YRe₄Si₂ (Cmmm, No. 65) was studied in GGA-PBE, where its magnetic moment equals 0.0 μB/atom.
Within r²SCAN, WNi2P3 (P-6m2) is found to have a volume of 13 Å³/atom.
Within r²SCAN, the (0001) surface of CsTh3Sb4 (R-3m) is found to have a surface energy of 0.3 J/m2.
Within r²SCAN, KAlGe (P4/nmm, No. 129) is found to have a magnetic moment of 0.0 μB/atom.